Calculated properties

Formula & Space group & Case & Method & Remark & Result \\
\hline
trigonal GaRu$_3$Ti$_2$ & #164 & In$_\text{Ga}$ defect, 1 of 6 replaced & TM & - & average DOS within approximately ±0.4 eV of the Fermi level 0.586 states/eV per atom \\
tetragonal PtRh$_2$Mg & #123 & - & DFT-PBEsol & - & average DOS within approximately ±0.4 eV of the Fermi level 0.874 states/eV per atom \\
hexagonal Bi$_5$HfLa$_3$ & #193 & - & TPSS & - & average DOS within approximately ±0.4 eV of the Fermi level 0.394 states/eV per atom \\
Ba2AuSi & R3m & neutral Au vacancy, 28-atom cell & DFT-r2SCAN & - & average DOS within approximately ±0.4 eV of the Fermi level 0.647 states/eV per atom \\
monoclinic Sc$_4$GeAsTe$_2$ & #10 & V$_\text{Sc}^{0}$ defect (next to 2 As, 1 Ge and 3 Te), 32-atom simulation cell & DFT-r2SCAN & - & average DOS within approximately ±0.4 eV of the Fermi level 0.198 states/eV per atom \\
trigonal Mo$_3$TaSe$_7$Te & #156 & V$_\text{Se}^{0}$ defect (site 2 of 7), 36-atom simulation cell & r2SCAN+rVV10 & - & average DOS within approximately ±0.4 eV of the Fermi level 0.163 states/eV per atom \\
C40 TaSi$_2$ & - & Sb$_\text{Ta}$ defect, doped with 11.1% antimony & DFT (LDA) & - & average DOS within approximately ±0.4 eV of the Fermi level 0.312 states/eV per atom \\
Ba2SrAg2 & P4/mbm & neutral Ag vacancy, 30-atom cell & rev-vdW-DF2 & - & average DOS within approximately ±0.4 eV of the Fermi level 0.826 states/eV per atom \\
NbW3S2Se6 & Imm2 & neutral Se-on-S antisite, 24-atom cell & DFT (LDA) & - & average DOS within approximately ±0.4 eV of the Fermi level 0.338 states/eV per atom \\
hexagonal Sn$_5$AlMn$_6$Zr & #187 & Sb$_\text{Sn}$ defect (site 2 of 4), doped with 20% antimony & DFT-r2SCAN & - & average DOS within approximately ±0.4 eV of the Fermi level 0.562 states/eV per atom; near-E$_F$ spin polarization -8.75 %; net magnetic moment of the simulation cell (spin only) 14.54 Bohr magnetons; largest local magnetic moment (spin contribution) 2.806 Bohr magnetons \\
V5RhSi2 & P-4m2 & Ru substituting for Rh, 1 in 4 & DFT-r2SCAN & - & average DOS within approximately ±0.4 eV of the Fermi level 0.614 states/eV per atom \\
Mo3Ru5 & P-6m2 & - & r2SCAN+rVV10 & - & average DOS within approximately ±0.4 eV of the Fermi level 0.902 states/eV per atom \\
rhombohedral AlNiPtLa & #160 & Ni$_\text{Al}^{0}$ defect, 32-atom simulation cell & DFT-r2SCAN & - & average DOS within approximately ±0.4 eV of the Fermi level 0.546 states/eV per atom \\
monoclinic Fe$_4$Bi$_2$SO$_8$ & #6 & well-separated dopants & DFT-PBEsol & not the ground state; doubtful: the moment doesn't fit the electron count, so bands are partly filled on this k-mesh & average DOS within approximately ±0.4 eV of the Fermi level 0.627 states/eV per atom; near-E$_F$ spin polarization -57.10 %; net magnetic moment of the simulation cell (spin only) 20.79 Bohr magnetons; largest local magnetic moment (spin contribution) 3.411 Bohr magnetons \\
orthorhombic GaIn$_3$N$_2$As$_2$ & #35 & V$_\text{N}^{0}$ defect, 32-atom simulation cell & DFT-HSE06 & - & average DOS within approximately ±0.4 eV of the Fermi level 0.100 states/eV per atom \\
Zr3Zn4Se & I4/mcm & S substituting for Se, 1 in 4 & DFT-HSE06 & - & average DOS within approximately ±0.4 eV of the Fermi level 0.407 states/eV per atom \\